Simulation summary

Crystal	Symmetry	Case	Functional	Remark	Result
wurtzite InP	#186	-	r2SCAN meta-GGA	signs depend on the cell's orientation	SHG coefficient d33 77.8 pm/V; SHG coefficient d31 -27.0 pm/V
K2ScSi4O10F	#87	holes	HSE06 with spin–orbit coupling	-	S (900 K, doping 1e+18 cm⁻³) 767 uV/K; S (900 K, doping 1e+19 cm⁻³) 569 uV/K; S (900 K, doping 1e+20 cm⁻³) 370 uV/K; S (900 K, doping 1e+21 cm⁻³) 169 uV/K